Formula  Space group  Case  Method  Remark  Result
Ti3Fe  P63/mmc, hexagonal  -  DFT-PBEsol  -  enthalpy of formation 0.01 eV atom⁻¹
C10H4F2O2S  Pnma  at 6 GPa  r2SCAN+rVV10  -  directionally averaged hole effective mass (harmonic mean) 2.430 m_e
Au2CuIn  Fm-3m  -  DFT (r2SCAN)  -  volume per atom 17.0 Å3/atom
Pt2AgCu4  R3m, rhombohedral  -  DFT-PBEsol  -  volume per atom 13.4 Å3/atom
Ag2InBi3  Amm2, orthorhombic  -  PET-OMat-S (machine-learned potential)  doubtful: it relaxed to a cell whose proportions differ from the given one's by over 8%; without LO-TO splitting  maximum zone-center phonon frequency (no LO-TO splitting) 130 cm-1
carbon dioxide (CO2)  Cmce, orthorhombic  under an applied pressure of 2 GPa  r2SCAN+rVV10  doubtful: the result may have an error that comes from the set-up or the analysis  electron effective mass m* 0.95 m_e
ScInC3N6  Cm, monoclinic  -  vdW-DF-cx  -  calculated lowest direct bandgap 1.845 eV
NbWRu2Ni4Si10  C2, monoclinic  -  DFT-PBEsol  -  electronic density of states near the Fermi level (within about 0.4 eV) 0.291 states/eV per atom
PbZrN2  R-3m, rhombohedral  -  PET-OMAD-S (machine-learned potential)  without LO-TO splitting  maximum zone-center phonon frequency (no LO-TO splitting) 529 cm-1
V2CoNiSi2  P-4m2  -1% biaxial strain in the (001) plane  optB88-vdW  -  calculated band gap E_g 0.00 eV
Y5Ti3N8  R-3m, rhombohedral  +0.8% strain applied along the [1-100] axis  r2SCAN+SOC  -  calculated band gap E_g 0.00 eV
WAgCoCu  F-43m  -  PBEsol+DMFT  -  largest long-lived d-shell local moment in the paramagnetic state 0.626 μB; maximum equal-time d-shell moment 1.542 μB; QP mass enhancement 1.582